PdSr2Ge2O7 [No. 15], compare: mixture | LDA against the same mixture | energy in LDA above the mixture of its competing phases: 35 meV per atom